First-principles data

Calculations on orthorhombic Y2CuO4 (111) (space group #64) (terminated by half a layer of O over 2 Y, from the bulk band edges) with r2SCAN meta-GGA yield a CBM depth below vacuum of 4.14 eV.